Simulation summary

| formula | symmetry | system | functional | result |
|---|---|---|---|---|
| As2 In3 Sb1 | P-3m1 | - | r2SCAN+D3(BJ) | average DOS within approximately ±0.2 eV of the Fermi level 0.440 states/eV per atom |
| face-centered cubic Au | - | -1.2% [110] uniaxial strain | DFT (LDA) | average DOS within approximately ±0.2 eV of the Fermi level 0.281 states/eV per atom; average band velocity magnitude at E_F 13.47 10⁵ m/s |
| In2 Pb1 Zr5 | I4/mmm | - | DFT (r2SCAN) | average DOS within approximately ±0.2 eV of the Fermi level 0.814 states/eV per atom |
| K1 Se2 Sm1 | R-3m | in the KSmTe2 lattice | MS-PBEl | average DOS within approximately ±0.2 eV of the Fermi level 1.299 states/eV per atom; average band velocity magnitude at E_F 0.402 10⁵ m/s; spin polarization near the Fermi level 99.74 %; highest spin magnetic moment among all atomic sites 5.203 μB |